| Crystal | System | Theory | Remark | Arrhenius activation energy of the gaseous product's desorption step, 250 °C [eV] | log10 k in s⁻¹ for the product desorption step at 250 °C |
|---|---|---|---|---|---|
| OH-terminated amorphous SiO2 (4.1 OH nm⁻²) | reaction O-H* + Ru(EtCp)2 → O-Ru(EtCp)* + EtCpH (Ru(EtCp)2 = bis(ethylcyclopentadienyl)ruthenium) at a full inhibitor layer of CF3COOH (bound by CF3COOH + OH* → C2O2F3* + H2O; 3.4 per nm²), less one molecule per cell,, A = 1.45 nm², P = 10 Pa | transition-state theory on HSE06-D3(BJ)//r²SCAN+rVV10 | not checked against measurements; one patch of a glass that a learned potential made; the separated products may be too high; the slab has a lower form; with estimated vibrations | 0.51 | 12.9 |